{"formula": "monoclinic Ag2HgGeS4", "sg": "Pc", "xc": "r2SCAN", "bulk modulus [GPa]": 57}